Calculated properties

formula, case, theory, remark, result
"amorphous Si2N2O with 1.7 NH2, 3.4 OH and 3.4 NH per nm²", "etch step (*N)(*O)2Si(NH2) + HF(g) + NH3(g) → (*O)2SiF(NH2) + *NH + NH3(g) (HF breaking the Si-N back bond, with NH3 as the proton's relay), at the Si that starts bonded to O at 1.63, O at 1.64, N at 1.71 and N at 1.72 Å, whose 1.72 Å bond breaks, 1.18 nm² cell", r2SCAN+rVV10, "not checked against measurements; one patch of a glass that a learned potential made; one site of one small amorphous model; the surface is metastable, as it has a lower form", energy of the separated products relative to the separated reactants for the best site found -0.68 eV
Rh(C2H4)(ads) → Rh(ads) + C2H4(ads) on Rh(100), -, rev-vdW-DF2, this method puts whole depositions too far uphill, "reaction energy E_rxn, non-interacting separate adsorbates 0.10 eV"
H-terminated Si(110) (one H per surface Si atom), "etch step F2(g) → F (on the site's neighbour Si) + F (on the site's own Si), with the surface's Si-Si (the named bond) parted (the first reaction of F2 near the Si-Si chain bond of (*Si)(*SiH)2SiH), A_cell = 1.25 nm²", RPBE//r2SCAN+rVV10, not checked against measurements, ΔE_rxn from isolated reactants to product -5.83 eV
reaction AlCpI2* → AlI2* + (Cp)* on Al/Cu-terminated θ-CuAl2(101), -, r2SCAN+rVV10//rev-vdW-DF2, this method puts whole depositions too far uphill, "reaction energy E_rxn, non-interacting separate adsorbates 0.20 eV"
dissociation of adsorbed HCOOH into adsorbed HCOO and H on C6H6-precovered Mo(110) (1.7 C6H6 per nm²), slab cell with a surface area of 1.75 nm², optB88-vdW//rev-vdW-DF2, not checked against measurements, "reaction energy E_rxn, non-interacting separate adsorbates -1.16 eV"
the reaction Ni(CH3N(CH3)CH2CHN(CH3)CH3)Cl2* → NiCl2* + CH3N(CH3)CH2CHN(CH3)CH3* on Ni/Si-terminated NiSi(010) (axes b < a < c), -, optB88-vdW//rev-vdW-DF2, this method puts whole depositions too far uphill, "reaction energy E_rxn, non-interacting separate adsorbates -0.84 eV"
MoOCl(ads) → MoO(ads) + Cl(ads) on tetragonal MoSi2(110) (Mo/Si termination), -, RPBE//rev-vdW-DF2, this method puts whole depositions too far uphill, "reaction energy E_rxn, non-interacting separate adsorbates 1.22 eV"
surface reaction CH3C(O)2CHC(CH2)O* + O* ⟶ CH3C(O)2CHC(CH)O* + OH* on the Ir(100) slab, -, optB88-vdW//rev-vdW-DF2, not checked against measurements, "reaction energy E_rxn, non-interacting separate adsorbates 0.03 eV"
half-monolayer (2×1) O adlayer in threefold sites on W(110), "etch step *W + *OH + HCl(g) → *W-Cl + H2O(g) (HCl turning OH into H2O; once the site has reacted with 1 HCl), 1.13 nm² slab cell", RPBE//r2SCAN+rVV10, not checked against measurements; other bonds change too, "lowest reaction energy found among the sites, separated reactants to separated products -0.46 eV"
H2O* + I* → HI* + OH* on ScSi(010) (axes c < a < b) with mixed Sc/Si termination, -, RPBE//rev-vdW-DF2, not checked against measurements, "reaction energy E_rxn, non-interacting separate adsorbates 1.20 eV"
InGaZnO4 in the amorphous state, "reaction In-O + HCl → In-Cl + H-O of one molecule with one In-O bond, one 2.12 Å bond, chosen for its low-lying saddle point, between the attacked In (bonded to 6 O) and the leaving O (bonded to 1 Zn and 2 In, at 116° and 138° to the bond)", r2SCAN+rVV10, this method missed its lab check on reaction energies; a learned potential made the glass; other bonds change too; the search is unsure in glasses with a metal; the molecule falls apart with no barrier, energy of the product minus that of the free molecule plus the empty glass -0.42 eV
amorphous SiC:H with a hydrogen content of 42 at.% (simulation cell Si40C44H60), "reaction Si-H + HBr → Si-Br + H2 of one molecule with one Si-H bond, at one 1.49 Å Si–H bond selected for a low product energy, attacked Si coordinated by 1 H and 3 C, leaving H by 1 Si", rev-vdW-DF2 on r2SCAN+rVV10 geometries, the same calculation in r2SCAN+rVV10 missed its lab check on reaction energies; the glass is a bond-switching model, "energy of reaction (referenced to the free gas and pristine glass, with the byproduct desorbed to the gas phase, negative when favorable) -1.07 eV"
HF* → F* + H* on F-precovered Ru(0001) (11.8 F atoms/nm²), slab cell with a surface area of 1.02 nm², optB88-vdW//rev-vdW-DF2, not checked against measurements; an adsorbed state may be short-lived, "reaction energy E_rxn, non-interacting separate adsorbates 1.18 eV"
"hydrogen-terminated diamond(100) (2×1), a single H on every dimer atom", "etch step (*C)2(*CH)CH + Cl(g) → (*C)2(*CH)C• + HCl(g) (Cl• taking H), 1.01 nm² slab cell", HSE06-D3(BJ)//r2SCAN+rVV10 with a CCSD(T) cluster correction, not checked against measurements; without the halogen atom's spin-orbit coupling, reaction energy from the separated reactants to the separated products 0.25 eV
"H elimination from adsorbed SiH3CH3 to adsorbed SiH2CH3 on Si-terminated RhSi(011) (MnP-type, lattice axes b < a < c) carrying 20.2 Rh/nm²", slab cell with a surface area of 1.58 nm², rev-vdW-DF2, not checked against measurements; it may split as it lands, "reaction energy E_rxn, non-interacting separate adsorbates -2.09 eV"
β-Si3N4(0001) with 6.0 NH2 and 6.0 NH per nm², "etch step (*N)ZrF3 + HCl(g) → *NH + ZrClF3(g) (HCl breaking the last Zr-N back bond; once the site has reacted with 2 HF; Zr in place of the reacting Si atom; the site also has a dative bond to *NH2), 1.50 nm² cell", RPBE//r2SCAN+rVV10, not checked against measurements, reaction energy from separated reactants to separated products -0.44 eV
α-AlF3(01-12) with one extra AlF3 formula unit, "ligand transfer F* + TiCl4 → Cl* + TiFCl3, which hands Cl to the added Al atom (originally bonded to 5 F; already with 2 Cl in place of as many F), 1.92 nm² slab cell", r2SCAN+rVV10, not checked against measurements; other bonds change too, "ΔE from separated reactants to adsorbed products, prior to desorption -1.23 eV"
the reaction HCl* → Cl* + H* on Al/Co-terminated CoAl(110) precovered with 7.7 Cl per nm², 0.91 nm² cell, optB88-vdW//rev-vdW-DF2, not checked against measurements, "reaction energy E_rxn, non-interacting separate adsorbates -1.18 eV"
Ti(0001) at a terrace loading of 3.4 I/nm², "etch step *TiI + *I → TiI2(g) (the Ti is an adatom, and takes I from the terrace), 1.19 nm² slab cell", RPBE//r2SCAN+rVV10, not checked against measurements; its electronic state is in doubt; r2SCAN+rVV10's magnetism here may be an artefact; the open-shell product is less sure, ΔE_rxn (to separated products) 3.69 eV; E_des (from the most stable adsorbed form found) 3.84 eV
bare (-111) surface of monoclinic ZrO2, "ligand transfer O* + COF2 → O-COF* + F*, which hands F to a top Zr atom (originally bonded to 6 O), 1.33 nm² slab cell", r2SCAN+rVV10, not checked against measurements; the ligand ends on another atom, reaction energy referenced to the separated reactants -2.91 eV
reaction Hf(N(CH3)2)2(Cp)* → Hf(N(CH3)2)2* + (Cp)* on Si-terminated HfSi(210) (axes b < c < a), -, RPBE//rev-vdW-DF2, this method puts whole depositions too far uphill, "reaction energy E_rxn, non-interacting separate adsorbates 0.62 eV"
"Si0.5Ge0.5(100)-(2×1), with one F on each dimer atom", "etch step (*GeF)(*Si)2SiF + H(g) → (*Si)2SiHF + *GeF• (H• breaking the Si-Ge dimer bond, from the Si side), at a site with one Si that starts bonded to F at 1.60, Si at 2.35, Si at 2.36 and Ge at 2.47 Å, whose 2.47 Å bond breaks, 1.22 nm² cell", rev-vdW-DF2//r2SCAN+rVV10, not checked against measurements; one random arrangement of the alloy, ΔE_rxn from isolated reactants to product -2.01 eV
Ni(CH2CHCH2)(a) → Ni(a) + CH2CHCH2(a) on the NiAl(100) surface terminated by Al, -, RPBE//rev-vdW-DF2, this method puts whole depositions too far uphill, "reaction energy E_rxn, non-interacting separate adsorbates -0.12 eV"
Nb2O5 in the amorphous state, "reaction Nb-O + H2S → Nb-SH + H-O of one molecule with one Nb-O bond, one bond chosen as representative, 1.86 Å long, coordination 6 O at the attacked Nb and 2 Nb at the leaving O, angle at that O 145°", r2SCAN+rVV10, this method missed its lab check on reaction energies; a learned potential made the glass; other bonds change too; the search is unsure in glasses with a metal; the molecule splits at another bond first, energy of the product minus that of the free molecule plus the empty glass 0.43 eV